Computed values

fluorinated α-Al2O3 (0001) surface with an F coverage of 10.2 nm⁻², reaction Al* + 3 F* + 3 SiCl4(g) → Al vacancy + AlCl3(g) + 3 SiFCl3(g) at a top Al atom (originally bonded to 3 F and 3 O), in a rebuilt form of the surface, 1.37 nm² cell; ωB97M-V//r²SCAN+rVV10 (remark: r2SCAN+rVV10 missed its lab check on which materials etch; the starting site has a lower form; the surface has many rebuilt forms, and lower ones may exist); ΔE_rxn per atom removed (overall reaction) 3.67 eV
fluorinated wurtzite ZnO(10-10), with 11.9 F per nm², reaction Zn* + 2 F* + en(g) → Zn vacancy + ZnF2(en)(g) (en = ethylenediamine) at a top Zn atom (originally bonded to 4 F and 1 O), 1.34 nm² cell; rev-vdW-DF2//r²SCAN+rVV10 (remark: not checked against measurements; the surface is metastable, as it has a lower form); ΔE_rxn per atom removed (overall reaction) 0.76 eV
bulk solid NiO (Fm-3m), etch reaction NiO(s) + 2 HCOOH(g) → Ni(HCOO)2(g) + H2O(g); ωB97M-V//r²SCAN+rVV10 (remark: only r2SCAN+rVV10 has a lab check's verdict; another spin state is close in energy); ΔE_rxn per atom removed (overall reaction) 1.41 eV
CdF2 (111), reaction Cd* + 2 F* + Al(CH3)3(g) → Cd vacancy + CdF(CH3)(g) + AlF(CH3)2(g) at a top Cd atom (originally bonded to 7 F), 1.50 nm² cell; RPBE//r²SCAN+rVV10 (remark: r2SCAN+rVV10 missed its lab check on which materials etch); ΔE_rxn per atom removed (overall reaction) 0.80 eV
HfF4(100), reaction Hf* + 4 F* + 2 Hhfac(g) → Hf vacancy + HfF2(hfac)2(g) + 2 HF(g) at a top Hf atom (originally bonded to 6 F), 1.52 nm² cell; r²SCAN+rVV10 (remark: this method missed its lab check on which materials etch); ΔE_rxn per atom removed (overall reaction) 3.12 eV
non-crystalline GaF3, reaction Ga* + 3 F* + SiCl4(g) → Ga vacancy + GaF2Cl(g) + SiFCl3(g) at a top Ga atom (originally bonded to 5 F), 1.39 nm² cell; HSE06-D3(BJ)//r²SCAN+rVV10 (remark: r2SCAN+rVV10 missed its lab check on which materials etch; one site of one small amorphous model); ΔE_rxn per atom removed (overall reaction) 1.87 eV
bulk solid HfF4 (C2/c), etch reaction HfF4(s) + CH3OH(g) → HfF3(OCH3)(g) + HF(g); rev-vdW-DF2//r²SCAN+rVV10 (remark: only r2SCAN+rVV10 has a lab check's verdict); ΔE_rxn per atom removed (overall reaction) 2.31 eV
(-111)-oriented β-ZrF4 surface, reaction Zr* + 4 F* + 2 HCOOH(g) → Zr vacancy + ZrF2(HCOO)2(g) + 2 HF(g) at a top Zr atom (originally bonded to 6 F), 1.80 nm² cell; RPBE//r²SCAN+rVV10 (remark: r2SCAN+rVV10 missed its lab check on which materials etch); ΔE_rxn per atom removed (overall reaction) 1.40 eV
fluorinated bixbyite In2O3(111), with 3.4 F per nm², reaction In* + 3 F* + 3 Al(CH3)3(g) → In vacancy + In(CH3)3(g) + 3 AlF(CH3)2(g) at a top In atom (originally bonded to 3 O and 3 F), 1.78 nm² cell; rev-vdW-DF2//r²SCAN+rVV10 (remark: r2SCAN+rVV10 missed its lab check on which materials etch); ΔE_rxn per atom removed (overall reaction) 1.77 eV
fluorinated monoclinic HfO2(-111) surface at a F coverage of 18.3 nm⁻², reaction Hf* + 4 F* + 3 SiCl4(g) → Hf vacancy + HfFCl3(g) + 3 SiFCl3(g) at a top Hf atom (originally bonded to already come out onto the surface, 6.3 Å from its site, and has 6 F), in a rebuilt form of the surface, 1.31 nm² cell; ωB97M-V//r²SCAN+rVV10 (remark: r2SCAN+rVV10 missed its lab check on which materials etch; the surface has many rebuilt forms, and lower ones may exist; the surface is metastable, as it has a lower form); ΔE_rxn per atom removed (overall reaction) 1.94 eV
LiF (100), reaction Li* + F* + C2H6(g) → Li vacancy + Li(C2H5)(g) + HF(g) at a top Li atom (originally bonded to 5 F), 1.18 nm² cell; r²SCAN+rVV10 (remark: this method missed its lab check on which materials etch); ΔE_rxn per atom removed (overall reaction) 7.02 eV
BaF2 (111), reaction Ba* + 2 F* + Al(CH3)3(g) → Ba vacancy + BaF(CH3)(g) + AlF(CH3)2(g) at a top Ba atom (originally bonded to 7 F), 1.48 nm² cell; HSE06-D3(BJ)//r²SCAN+rVV10 (remark: r2SCAN+rVV10 missed its lab check on which materials etch); ΔE_rxn per atom removed (overall reaction) 6.62 eV
bulk solid AlF3 (R-3c), etch reaction AlF3(s) + 3 HBr(g) → AlBr3(g) + 3 HF(g); RPBE//r²SCAN+rVV10 (remark: only r2SCAN+rVV10 has a lab check's verdict); ΔE_rxn per atom removed (overall reaction) 2.40 eV
fivefold site on the (100) surface of ScF3, reaction Sc* + 3 F* + 3 HCOOH(g) → Sc vacancy + Sc(HCOO)3(g) + 3 HF(g) at a top Sc atom (originally bonded to 5 F), 1.62 nm² cell; r²SCAN+rVV10 (remark: this method missed its lab check on which materials etch; the vacancy's form may be peculiar to r2SCAN+rVV10); ΔE_rxn per atom removed (overall reaction) 5.03 eV
bulk solid Y2O3 (Ia-3), etch reaction 1/2 Y2O3(s) + 3 HCl(g) + NH3(g) → YCl3(NH3)(g) + 1.5 H2O(g); ωB97M-V//r²SCAN+rVV10 (remark: only r2SCAN+rVV10 has a lab check's verdict); ΔE_rxn per atom removed (overall reaction) -0.21 eV
InF3 (01-12), reaction In* + 3 F* + 2 CH3OH(g) → In vacancy + InF(OCH3)2(g) + 2 HF(g) at a top In atom (originally bonded to 6 F), 1.17 nm² cell; r²SCAN+rVV10 (remark: this method missed its lab check on which materials etch); ΔE_rxn per atom removed (overall reaction) 5.69 eV
LaCl3 (10-10), reaction La* + 3 Cl* + NH3(g) → La vacancy + LaCl3(NH3)(g) at a top La atom (originally bonded to 8 Cl), 1.96 nm² cell; r²SCAN+rVV10 (remark: not checked against measurements); ΔE_rxn per atom removed (overall reaction) 3.67 eV
fluorinated beta-Ga2O3(010), 11.6 F/nm², reaction Ga* + 3 F* + 3 Sn(acac)2(g) → Ga vacancy + Ga(acac)3(g) + 3 SnF(acac)(g) at a top Ga atom (originally bonded to 3 F and 2 O), 1.37 nm² cell; ωB97M-V//r²SCAN+rVV10 (remark: r2SCAN+rVV10 missed its lab check on which materials etch; the surface is metastable, as it has a lower form); ΔE_rxn per atom removed (overall reaction) 3.09 eV
NiCl2 (10-14), reaction Ni* + 2 Cl* + 2 H2O(g) → Ni vacancy + Ni(OH)2(g) + 2 HCl(g) at a top Ni atom (originally bonded to 5 Cl), 1.44 nm² cell; r²SCAN+rVV10 (remark: this method missed its lab check on which materials etch); ΔE_rxn per atom removed (overall reaction) 5.10 eV
SnF4 (001), reaction Sn* + 4 F* + 3 Hhfac(g) → Sn vacancy + SnF(hfac)3(g) + 3 HF(g) at a top Sn atom (originally bonded to 6 F), 1.65 nm² cell; rev-vdW-DF2//r²SCAN+rVV10 (remark: r2SCAN+rVV10 missed its lab check on which materials etch); ΔE_rxn per atom removed (overall reaction) 3.08 eV
Cu(111) with an adatom, reaction Cu* + Hacac(g) → Cu(acac)(g) + 0.5 H2(g) at the added Cu atom (originally bonded to 3 Cu), 1.37 nm² cell; r²SCAN+rVV10 (remark: not checked against measurements); ΔE_rxn per atom removed (overall reaction) 1.56 eV
chlorinated m-HfO2(-111) with 9.2 Cl/nm², reaction Hf* + 4 Cl* + 3 HBr(g) → Hf vacancy + HfClBr3(g) + 3 HCl(g) at a top Hf atom (originally bonded to 4 O and 3 Cl), 1.31 nm² cell; ωB97M-V//r²SCAN+rVV10 (remark: r2SCAN+rVV10 missed its lab check on which materials etch; includes the strain of a crowded layer; may include a rearrangement of the surface); ΔE_rxn per atom removed (overall reaction) 1.78 eV
ZnF2 (110), reaction Zn* + 2 F* + HCOOH(g) → Zn vacancy + ZnF(HCOO)(g) + HF(g) at a top Zn atom (originally bonded to 5 F), 1.65 nm² cell; ωB97M-V//r²SCAN+rVV10 (remark: r2SCAN+rVV10 missed its lab check on which materials etch); ΔE_rxn per atom removed (overall reaction) 3.67 eV
Co(0001) with an adatom, reaction Co* + 2 HCl(g) + 2 CO(g) → CoCl2(CO)2(g) + H2(g) at the added Co atom (originally bonded to 3 Co), 1.31 nm² cell; rev-vdW-DF2//r²SCAN+rVV10 (remark: not checked against measurements; another spin state is close in energy); ΔE_rxn per atom removed (overall reaction) -1.91 eV